Simulation summary

## reaction Hf(CH3)2Cp2* → Hf(CH3)Cp2* + CH3* on Hf/N-terminated HfN(100)
harmonic transition-state theory on r2SCAN+rVV10//rev-vdW-DF2 results
remark: the same calculation in rev-vdW-DF2 missed its lab check on barriers
log10 of the site-normalized backward rate constant in s⁻¹ at unit coverages, 300 °C: -2.3
reactive sticking coefficient at 300 °C (log10): -0.1

## tetragonal (P4mm) BaTiO3(001) sandwiched between short-circuited Pt(001) electrodes, 17 cation planes thick, ending in BaO, fcc Pt strained to fit the film, abrupt single-domain model, with La in place of all the outermost cations at its top interface, polarized away from the top interface, reached by spontaneous reversal from the opposite polarity
PBEsol on r2SCAN+rVV10 geometries results
remark: the same calculation in HSE06 missed its lab check
n-type Schottky barrier with polarisation pointing away from the interface: 0.88 eV
electron Schottky barrier height with polarization pointing toward the interface: 1.00 eV
hole barrier height for polarization directed away from the interface: 0.95 eV
φBp at the interface where P points from the film into the electrode: 0.83 eV